{"compound": "gas-phase reaction HfCl3(OSiH3)⁻ → HfCl2(OSiH3)⁻ + Cl", "method": "ωB97M-V//ωB97X-D3(BJ)", "remark": "not checked against measurements", "D(0 K) [eV]": 4.98}
{"compound": "the gas-phase dissociation SnMe3(SiMe3)⁻ → SnMe3⁻ + SiMe3", "method": "ωB97M-V//ωB97X-D3(BJ)", "remark": "not checked against measurements; the ion is at best metastable", "D(0 K) [eV]": 0.81}